Computed values

crystal; space group; functional; hole mass (at 13° from a) [m_e]; hole mass (along b) [m_e]; hole mass (at 13° from the normal to the ab plane) [m_e]
Cs3TlCe2Te6; C2/m, #12; r²SCAN+rVV10; 1.8; 2.6; 13